Simulation summary

PdRbIO6 [P312, no. 149] by r2SCAN + spin-orbit coupling → spin-orbit-induced spin splitting in the valence band 100 meV, conduction-band spin splitting 10 meV
CuGeSe3 [C2/m, no. 12] by r2SCAN+rVV10 → Cu 3d electron count per atom (filled states) 9.6, barycentre of the filled part of the Cu 3d band referenced to the Fermi energy -2.74 eV, Ge 4s electron count per atom (filled states) 1.3, barycentre of the filled part of the Ge 4s band referenced to the Fermi energy -9.95 eV, Ge 4p electron count per atom (filled states) 2.3, Se 4p electron count per atom (filled states) 4.4
Li3HoBiSb [P3m1] by hybrid DFT (HSE06) (remark: 4f levels left out) → theoretical minimum direct band gap 1.27 eV
NiMg30CuO32 [P4/mmm, no. 123] by r2SCAN+U → Cu 3d electron count per atom (filled states) 9.2, DOS-weighted average of E − E_VBM over occupied Cu 3d states -3.81 eV, Ni 3d electron count per atom (filled states) 8.2, DOS-weighted average of E − E_VBM over occupied Ni 3d states -2.87 eV, O 2p electron count per atom (filled states) 5.5, DOS-weighted average of E − E_VBM over occupied O 2p states -2.73 eV